DFT results

initially bare Si(100), with buckled dimers (p(2×2)), after adsorbing 6.8 Cl per nm², removal of one surface atom as SiCl(g), 1.18 nm² cell | rev-vdW-DF2//r2SCAN+rVV10 (remark: not checked against measurements; an upper bound) | removal energy of the most easily removed site found, with surface species providing any ligands 5.73 eV
wurtzite AlN with 8.33% Ga and 8.33% Y on the cation sublattice, stress-free, one quasi-random Al40Ga4Y4N48 cell, single domain | HSE06 (remark: not checked against measurements) | e33 1.59 C/m² | e31 -0.61 C/m² | e15 -0.37 C/m² | piezoelectric modulus e31,f of a laterally clamped film -1.15 C/m²
amorphous In-Ga-Zn oxide (In:Ga:Zn = 5:1:6), Zn atom (neighbours O at 1.96, 1.97, 1.97 and 2.14 Å; H at 1.73 Å; nearest metal Zn at 2.65 Å; 1.73 Å from the defect) at interstitial H (charge 0; as H on metal; nearest metals Zn at 1.7 Å, Zn at 1.7 Å, In at 3.0 Å, Ga at 3.3 Å and Zn at 3.7 Å) | LAK on r2SCAN geometries (remark: a learned potential made the glass; the structure isn't a minimum in HSE06; the isotropic part lacks core polarization; this form is never the stable one in HSE06) | A_iso(⁶⁷Zn) -42.9 MHz | zinc-67 principal hyperfine parameter A of smallest magnitude -24.0 MHz | intermediate-magnitude principal component of the zinc-67 hyperfine interaction -43.4 MHz | principal ⁶⁷Zn hyperfine coupling constant of largest magnitude -61.4 MHz
dissociative attachment process e + SiHFBr2 → F⁻ + SiHBr2 in the gas phase | ωB97M-V//ωB97X-D3(BJ) (remark: not checked against measurements) | thermochemical threshold at 0 K 3.19 eV
an antiparallel bilayer of SnSe2 midway between AbC AcB and AbC BaC stacking, at -2% biaxial strain, sites lettered from the bottom, anions in capitals | optB86b-vdW (remark: not checked against measurements; sensitive to the choice of valence shells) | E − E(AbC AcB) 21.08 meV per unit cell | interlayer spacing d (between the facing atomic planes) 3.128 Å
wurtzite AlN, Al self-interstitial, in its lowest form at each charge | HSE06 (remark: not checked against measurements) | lowest of the three principal elastic dipole components, charge +3, Fermi level pinned to the VBM (positive = lattice dilation) 2.6 eV | intermediate principal value of the elastic dipole tensor (positive = expansive) for charge state +3, Fermi level at the VBM 4.7 eV | highest principal component of the elastic dipole tensor, P_max (charge state +3, Fermi level at the valence band maximum, positive for expansion of the host) 26.7 eV
amorphous In-Ga-Zn-O (In:Ga:Zn = 1:3:2), Ga atom (bonded to 4 O; 3.22 Å from the defect) at an O vacancy (charge 0; the missing O was bonded to 2 In and 1 Ga; nearest metals In at 1.6 Å, Ga at 1.9 Å, In at 2.0 Å, Ga at 3.2 Å and Ga at 3.2 Å) | HSE06 on r2SCAN geometries (remark: such values missed their lab check; a learned potential made the glass) | gallium-71 quadrupolar coupling C_Q 23.6 MHz
complex of B-for-Al and Sc-for-Al substitutions at a (10-10)-plane 180° domain wall in the wurtzite phase of AlN, the zigzag inversion boundary IDB*, charge 0, defect at (0.333, 0.667, 0) and (-0.333, 0.333, -0.5) of the non-polar parent's cell, one defect per 93 Å² of wall | r2SCAN+rVV10 | shortest scandium bond in the energetically preferred domain 2.03 Å | Bader charge of Sc in its preferred domain 1.88 e